Simulation summary

[PET-MAD, on a structure that it relaxed and DFT didn't] Au₄Ag₃Pd₂(001) surface in C2/m: adsorption energy of O by a learned potential, which relaxed the structure = 2.51 eV, adsorption energy of OOH by a learned potential, which relaxed the structure = 4.23 eV, adsorption energy of O less that of OOH by a learned potential, which relaxed the structure = -1.72 eV
[PET-MAD, on a structure that it relaxed and DFT didn't] rhodium monotelluride(10-10) surface in P6₃/mmc: adsorption energy of O by a learned potential, which relaxed the structure = 1.82 eV, adsorption energy of OH by a learned potential, which relaxed the structure = 0.34 eV, adsorption energy of O less that of OH by a learned potential, which relaxed the structure = 1.48 eV
[PET-MAD, on a structure that it relaxed and DFT didn't] Ir₂RhTe₄Se₂(201) surface in C2/m: adsorption energy of O by a learned potential, which relaxed the structure = 1.65 eV, adsorption energy of OH by a learned potential, which relaxed the structure = 0.07 eV, adsorption energy of O less that of OH by a learned potential, which relaxed the structure = 1.57 eV
[learned potential, on a structure that it relaxed and DFT didn't] Pd₄As₃Te₂(0001) surface in R3m: adsorption energy of O by a learned potential, which relaxed the structure = 2.27 eV, adsorption energy of OOH by a learned potential, which relaxed the structure = 4.77 eV, adsorption energy of O less that of OOH by a learned potential, which relaxed the structure = -2.50 eV